First-principles data

* tetragonal CoGe$_2$ (cobalt digermanide) [#140], (101) face, film 9.4 angstroms in thickness: LDA electron work function 4.84 eV
* Pt$_3$Au$_2$, (0001) film, parent-cubic {111} orientation, thickness of about 12 Å, with replacement of the outermost platinum by copper: HSE (remark: doubtful) electron work function 4.45 eV
* monoclinic Y$_2$IrNi(010) surface [#11], film 4.1 angstroms in thickness: GGA-PBEsol electron work function 3.34 eV
* Sr$_2$Pt$_3$Zn$_6$, (10-10) film, film thickness ~13 Å, plane indexed on the ordered lattice, Au replacing the outermost Pt atoms: r2SCAN-L electron work function 3.41 eV
* monoclinic Hf$_2$Zr$_3$C$_5$(100) surface [#12], film 19.0 angstroms in thickness: HSE electron work function 3.57 eV
* rhombohedral BaCaF$_2$(10$\bar{1}$0) surface [#166], film 6.3 angstroms in thickness: r2SCAN+SOC (remark: doubtful) electron work function 2.34 eV
* trigonal NiSe$_2$ (nickel diselenide) [#164], sheet, N = 5 layers: HISS (remark: doubtful: this k-mesh is coarse for a metal) electron work function 5.26 eV
* NiAl$_5$, (110) film, about 8 Å thick, with cobalt in place of the outermost aluminum: GGA-PBEsol electron work function 4.53 eV
* tetragonal RhPd$_5$(110) surface [#123], film 3.9 angstroms in thickness: GGA-PBEsol electron work function 5.25 eV
* hexagonal Ca$_3$IrIn$_3$Ge$_2$(10$\bar{1}$0) surface [#189], film 12.6 angstroms in thickness: GGA-PBEsol electron work function 3.22 eV
* hafnium lead carbide MAX phase(11$\bar{2}$0) surface, film 8.3 angstroms in thickness: HSE12s electron work function 3.74 eV
* tetragonal Fe$_2$Pd$_3$Au(110) surface [#123], film 7.7 angstroms in thickness: HSE electron work function 4.66 eV
* CaCu2Ge [P63/mmc], (10-10) surface, 7.1 Å film: r2SCAN+SOC (remark: doubtful) electron work function 3.35 eV
* orthorhombic VB (vanadium monoboride) [#62], (001) face, film 6.4 angstroms in thickness: r²SCAN electron work function 4.43 eV
* ScNiSn, (100) film, about 10 Å thick, with germanium in place of the outermost tin: r²SCAN electron work function 4.37 eV
* tetragonal SrRuPF(100) surface [#129], film 10.0 angstroms in thickness: HSE electron work function 3.48 eV